## YHfAl₆ (#187)
PET-OMat-S (machine-learned potential) results
shear modulus (Hill average): 44.06 GPa
Young's modulus (Hill average): 112.4 GPa
elastic constant C11: 125.9 GPa
elastic constant C12: 57.50 GPa
elastic constant C13: 62.18 GPa
elastic constant C33: 137.6 GPa

## ordered Zr₀.₅Ti₀.₅Si (#26)
PET-OMat-S (machine-learned potential) results
shear modulus (Hill average): 87.78 GPa
Young's modulus (Hill average): 217.9 GPa
Poisson's ratio (Hill average): 0.241
longitudinal speed of sound in a polycrystal: 7.226 km/s
transverse speed of sound in a polycrystal: 4.221 km/s
elastic Debye temperature: 548.0 K

## Al₆P₂AsSb₃ (#156)
DFT-PBEsol results
shear modulus (Hill average): 34.28 GPa
Young's modulus (Hill average): 87.34 GPa
elastic constant C11: 115.1 GPa
elastic constant C12: 40.07 GPa
elastic constant C13: 35.04 GPa

## Ga5Sb3Te3 (Pmm2)
PET-MAD-S 1.6 (machine-learned potential) results
shear modulus (Hill average): 22.26 GPa
Young's modulus (Hill average): 55.27 GPa
Poisson's ratio (Hill average): 0.241
longitudinal speed of sound in a polycrystal: 3.471 km/s
transverse speed of sound in a polycrystal: 2.027 km/s
elastic Debye temperature: 214.1 K

## B₃PAsSb (#156)
PET-MAD-S 1.6 (machine-learned potential) results
shear modulus (Hill average): 110.1 GPa
Young's modulus (Hill average): 259.6 GPa
elastic constant C11: 290.4 GPa
elastic constant C12: 62.98 GPa
elastic constant C13: 44.23 GPa
elastic constant C33: 329.3 GPa

## FePtNi2N (P4/mmm)
MACE-MPA-0 (machine-learned potential) results
remark: not the ground state
shear modulus (Hill average): 76.82 GPa
Young's modulus (Hill average): 203.0 GPa
elastic constant C11: 294.6 GPa
elastic constant C12: 148.8 GPa
elastic constant C13: 134.1 GPa
elastic constant C33: 282.7 GPa

## ScBa2TaO6 (Amm2)
PET-OMAD-S (machine-learned potential) results
remark: doubtful
shear modulus (Hill average): 95.20 GPa
Young's modulus (Hill average): 235.7 GPa
Poisson's ratio (Hill average): 0.238
longitudinal speed of sound in a polycrystal: 6.213 km/s
transverse speed of sound in a polycrystal: 3.643 km/s
elastic Debye temperature: 501.2 K

## AcGaF₆ (#166)
PET-MAD-S 1.6+D3(BJ) (machine-learned potential) results
shear modulus (Hill average): 54.82 GPa
Young's modulus (Hill average): 141.0 GPa
elastic constant C11: 189.4 GPa
elastic constant C12: 72.45 GPa
elastic constant C13: 57.20 GPa
elastic constant C33: 237.9 GPa

## YAg₅Sb (#123)
SevenNet-0 (machine-learned potential) results
remark: doubtful: it relaxed to a cell whose proportions differ from the given one's by over 8%
shear modulus (Hill average): 11.67 GPa
Young's modulus (Hill average): 33.05 GPa
elastic constant C11: 70.66 GPa
elastic constant C12: 66.63 GPa
elastic constant C13: 54.47 GPa
elastic constant C33: 103.5 GPa

## RuMo₃C₂N₂ (#164)
MACE-MPA-0 (machine-learned potential) results
shear modulus (Hill average): 153.2 GPa
Young's modulus (Hill average): 401.8 GPa
elastic constant C11: 551.9 GPa
elastic constant C12: 220.5 GPa
elastic constant C13: 253.7 GPa
elastic constant C33: 642.4 GPa

## ScAlO₃ (#11)
DFT-PBEsol results
shear modulus (Hill average): 72.47 GPa
Young's modulus (Hill average): 188.1 GPa
Poisson's ratio (Hill average): 0.298
longitudinal speed of sound in a polycrystal: 8.650 km/s
transverse speed of sound in a polycrystal: 4.642 km/s
expt.: ScAlO3 (Pnma): transverse speed of sound = 4.86 km/s (polycrystal, bulk density 4.15 g/cm3); ScAlO3 (perovskite, Pnma): shear modulus = 140 GPa (isotropic aggregate), longitudinal speed of sound = 10.08 km/s (isotropic aggregate value)

## KB2NbO6 (R-3)
DFT-PBEsol results
shear modulus (Hill average): 32.52 GPa
Young's modulus (Hill average): 80.61 GPa
elastic constant C11: 193.0 GPa
elastic constant C12: 18.29 GPa
elastic constant C13: 30.28 GPa

## CoNi₂Si₃P₆ (#5)
MACE-MPA-0 (machine-learned potential) results
shear modulus (Hill average): 24.01 GPa
Young's modulus (Hill average): 65.14 GPa
highest zone-centre vibration of the computed cell: 354.5 cm⁻¹
energy of mixing from NiSiP2 and CoSiP2 in the P-4m2 structure: -1.095 meV/atom
Poisson's ratio (Hill average): 0.357
longitudinal speed of sound in a polycrystal: 5.379 km/s

## In₃Ga₂P₂Bi₃ (#5)
DFT-PBEsol results
shear modulus (Hill average): 23.93 GPa
Young's modulus (Hill average): 61.66 GPa
Poisson's ratio (Hill average): 0.288
longitudinal speed of sound in a polycrystal: 3.510 km/s
transverse speed of sound in a polycrystal: 1.915 km/s
elastic Debye temperature: 205.0 K

## Ba₄Tl₃InBi₃As (#8)
MACE-MPA-0+D3(BJ) (machine-learned potential) results
shear modulus (Hill average): 16.13 GPa
Young's modulus (Hill average): 41.02 GPa
highest zone-centre vibration of the computed cell: 122.6 cm⁻¹
energy of mixing from Ba4Tl3InAs4 and Ba4Tl3InBi4 in the Cm structure: 8.221 meV/atom
Poisson's ratio (Hill average): 0.272
longitudinal speed of sound in a polycrystal: 2.649 km/s

## YScN₂ (#59)
PET-OMat-S+D3(BJ) (machine-learned potential) results
shear modulus (Hill average): 136.1 GPa
Young's modulus (Hill average): 325.0 GPa
Poisson's ratio (Hill average): 0.194
longitudinal speed of sound in a polycrystal: 8.272 km/s
transverse speed of sound in a polycrystal: 5.095 km/s
elastic Debye temperature: 715.1 K

## Hf₂ZrRh (#123)
PET-OMAD-S (machine-learned potential) results
shear modulus (Hill average): 46.54 GPa
Young's modulus (Hill average): 123.5 GPa
elastic constant C11: 171.0 GPa
elastic constant C12: 115.7 GPa
elastic constant C13: 87.43 GPa
elastic constant C33: 154.1 GPa

## BaMg₂Au (#63)
DFT-r2SCAN results
shear modulus (Hill average): 17.50 GPa
Young's modulus (Hill average): 44.31 GPa
Poisson's ratio (Hill average): 0.266
longitudinal speed of sound in a polycrystal: 3.137 km/s
transverse speed of sound in a polycrystal: 1.771 km/s
elastic Debye temperature: 192.0 K

## MgCd₅S₃Se₃ (#156)
PET-MAD-S 1.6+D3(BJ) (machine-learned potential) results
shear modulus (Hill average): 15.72 GPa
Young's modulus (Hill average): 43.16 GPa
elastic constant C11: 78.92 GPa
elastic constant C12: 47.47 GPa
elastic constant C13: 42.03 GPa
elastic constant C33: 85.98 GPa

## ZnGa₂SnAs₄ (#121)
PET-MAD-S 1.6 (machine-learned potential) results
shear modulus (Hill average): 36.69 GPa
Young's modulus (Hill average): 91.44 GPa
elastic constant C11: 92.97 GPa
elastic constant C12: 42.63 GPa
elastic constant C13: 43.83 GPa
elastic constant C33: 93.97 GPa

## WV₂TaC₄ (#25)
PET-OMAD-S (machine-learned potential) results
shear modulus (Hill average): 168.4 GPa
Young's modulus (Hill average): 426.0 GPa
Poisson's ratio (Hill average): 0.265
longitudinal speed of sound in a polycrystal: 6.934 km/s
transverse speed of sound in a polycrystal: 3.920 km/s
elastic Debye temperature: 607.6 K

## Sn₄Se₂STe (#65)
DFT (LDA) results
shear modulus (Hill average): 33.11 GPa
Young's modulus (Hill average): 83.37 GPa
Poisson's ratio (Hill average): 0.259
longitudinal speed of sound in a polycrystal: 4.016 km/s
transverse speed of sound in a polycrystal: 2.291 km/s
elastic Debye temperature: 255.6 K

## LaRu₂GeP (#107)
PET-OMat-S (machine-learned potential) results
shear modulus (Hill average): 73.66 GPa
Young's modulus (Hill average): 183.0 GPa
elastic constant C11: 242.6 GPa
elastic constant C12: 104.5 GPa
elastic constant C13: 69.52 GPa
elastic constant C33: 143.8 GPa

## ZrHfGeS₆ (#156)
rVV10 results
shear modulus (Hill average): 23.42 GPa
Young's modulus (Hill average): 58.63 GPa
elastic constant C11: 128.5 GPa
elastic constant C12: 35.00 GPa
elastic constant C13: 11.89 GPa